DFT results

CsCeCuTe4 (P4/nmm) / r2SCAN+rVV10 / ΔEf -1.01 eV per atom
hexagonal intermetallic Ni7Sn (No. 187) / r²SCAN / maximum atomic magnetic moment μ_max 0.84 Bohr magnetons / μ_0M_s 0.46 T / Fermi-level spin polarization magnitude 70 % / energy change from FM to the most stable non-FM ordering 15 meV per magnetic atom
orthorhombic Sc4SbS2 (No. 63), (130) surface / r²SCAN / surface formation energy 0.79 J m-2
trigonal silver bismuth tungsten selenide (Ag18Bi5WSe18) (No. 143) / r2SCAN+rVV10 / total magnetic moment per atom 0.00 Bohr magnetons per atom
SrCu3Si2 (C2/m), (100) surface / r²SCAN / E_vac − EF 3.39 eV
GeSeS (P21/c) / the study of doping limits (r2SCAN+rVV10, against HSE06's band edges) / p-type doping limit above the VBM 0.02 eV / n-type doping limit below the conduction band minimum -0.03 eV / min(n-type doping limit below CBM, p-type doping limit above VBM) -0.03 eV
orthorhombic intermetallic ScCoAl (No. 63) / r²SCAN / theoretical density 4.67 g cm⁻³ / energy relative to the most stable decomposition products 21 meV/atom / cohesion energy 4.57 eV per atom / DOS(EF) 0.53 per eV per atom
tetragonal ZnBeSi2P4 (No. 82) / r²SCAN / r2SCAN electronic dielectric constant 9.12